DFT results

## cubic CoF6K2 (#225)
r2SCAN+U results
density: 3.18 g/cm³
energy above competing phases: -99 meV/atom

## SrPbF6 (R-3)
r2SCAN+rVV10 results
density: 5.04 g/cm³
energy above competing phases: 48 meV/atom
cohesive energy: 4.22 eV/atom

## tetragonal Np2SSe4 (#137)
r²SCAN results
density: 8.51 g/cm³
energy above competing phases: 13 meV/atom
cohesive energy: 4.60 eV/atom
states at Fermi level: 0.78 per eV per atom

## tetragonal H4Na2Pt (#139)
r²SCAN results
density: 4.53 g/cm³
energy above competing phases: -31 meV/atom
cohesive energy: 2.90 eV/atom